Computed values

Compound, Symmetry, System, Functional, Remark, Surface formation energy [J m⁻²]
TaNbC2, C2/m, "(100) surface, 11.1 Å film", DFT (PBEsol), -, 1.8
LaAlH6(11-20) surface, R-3m, 6.4 Å film, DFT (PBE), doubtful: it includes the strain energy of another functional's geometry, 0.4